With r²SCAN, we obtain for a freestanding (010) thin film (t = 0.62 nm) of TiSi2 in Fddd, no. 70 (a the smallest lattice constant and c the largest, thickness 9 atomic layers, Si outermost on each face with the cut 0.72 Å above the next Ti layer, ordered one-sided adsorption of 4.9 Cl atoms per square nanometer on top) a density of states at the Fermi energy per conductor atom of 0.295 states/(eV atom). With PBEsol on rescaled r2SCAN geometries, we obtain for a freestanding NW (wire axis ∥ [100], D = 1.5 nm) of NiSi in Pnma, no. 62 (76 atoms/cell, cell formula Ni38Si38) a N(EF) of 0.235 states/(eV atom). Calculations on a freestanding (110) thin film (t = 1.09 nm) of Ir in Fm-3m, no. 225 (8 layers of atoms, upper face decorated with ordered nitrogen adatoms at an areal density of 9.5 nm⁻²) with PBEsol on rescaled r2SCAN geometries yield a density of states at the Fermi energy per conductor atom of 1.16 states/(eV atom). Calculations on amorphous Cu20Al80 (melt-quenched) with r2SCAN on PBEsol geometries (remark: a learned potential made the glass) yield a DOS at the Fermi level of 0.36 states/(eV atom).